Computed values

a-SiO2 with a surface OH coverage of 4.1 per nm², reaction O-H* + MoO2Cl2 → O-MoO2Cl* + HCl at a full inhibitor layer of acetic acid (bound by AcOH + OH* → C2H3O2* + H2O; 3.4 per nm²), 1.45 nm² surface unit cell, gas-phase pressure of 10 Pa; transition-state theory on r2SCAN+rVV10 (remark: not checked against measurements; one patch of a glass that a learned potential made; the slab has a lower form; with estimated vibrations); lg(k_des/s⁻¹) for gaseous product desorption, T = 400 °C 12.9; log10 γ (γ = reaction probability per collision) at 400 °C -8.9
amorphous TiO2 with 4.1 OH per nm², reaction [C6H6N]* + MoCl5 → Cl* + [C6H6N]MoCl4 at a full inhibitor layer of aniline (bound by aniline + OH* → C6H6N* + H2O; 2.7 per nm²), 1.46 nm² cell, gas at 10 Pa; transition-state theory on HSE06-D3(BJ)//r2SCAN+rVV10 (remark: not checked against measurements; in the adsorbed product the ligand only bridges to the surface; one patch of a glass that a learned potential made; with estimated vibrations); lg(k_des/s⁻¹) for gaseous product desorption, T = 400 °C 12.4
a-HfO2 with a surface OH coverage of 6.7 per nm², reaction C6H11O* + H* → C6H12O at a full inhibitor layer of 3-hexyne (bound by hexyne + H* → C6H11*; 2.5 per nm²), surface cell area 1.19 nm²; transition-state theory on r2SCAN+rVV10 (remark: this method missed its lab check on layers' densities and losses; one patch of a glass that a learned potential made); lg(k_des/s⁻¹) for gaseous product desorption, T = 250 °C 6.6
amorphous Si3N4 with 4.3 NH2 and 4.3 NH per nm², reaction C4H7O2* + H2 → nPrCOOH + H* at a full inhibitor layer of butanoic acid (bound by nPrCOOH + NH2* → C4H7O2* + NH3; 4.3 per nm²), 1.16 nm² cell, gas at 10 Pa; transition-state theory on r2SCAN+rVV10 (remark: this method missed its lab check on layers' densities and losses; its edge-sharing tetrahedra may be unusually reactive; one patch of a glass that a learned potential made; the slab has a lower form); lg(k_des/s⁻¹) for gaseous product desorption, T = 250 °C 10.4; log10 γ (γ = reaction probability per collision) at 250 °C -20.7
a-Al2O3 with a surface OH coverage of 7.2 per nm², reaction O-H* + MoO2Cl2 → O-MoO2Cl* + HCl at a full inhibitor layer of benzotriazole (bound by benzotriazole + OH* → C6H4N3* + H2O; 3.6 per nm²), 1.11 nm² surface unit cell, gas-phase pressure of 10 Pa; transition-state theory on r2SCAN+rVV10 (remark: not checked against measurements; one patch of a glass that a learned potential made; the slab has a lower form; with estimated vibrations); lg(k_des/s⁻¹) for gaseous product desorption, T = 400 °C 12.2; log10 γ (γ = reaction probability per collision) at 400 °C -12.5